Calculated properties

| crystal | symmetry | method | calculated energy band gap [eV] |
|---|---|---|---|
| trigonal MgScSe2 | P-3m1 | r²SCAN | 0.00 |
| KCaAsCl6 | P312 | HSE06 | 4.48 |
| RbMgCo2Br8 | P-1 | HSE06 | 0.30 |
| Sr3Al2SbO9 | P-3m1 | HSE06 | 0.00 |
| CaIn2N2 | R-3m | HSE06 | 0.00 |
| Ca4BiSbS | I4mm | HSE06 | 1.38 |
| tetragonal PdCu6Au | P4/mmm | r²SCAN | 0.00 |
| tetragonal RbFeRhAs2 | I-4m2 | HSE06 | 0.00 |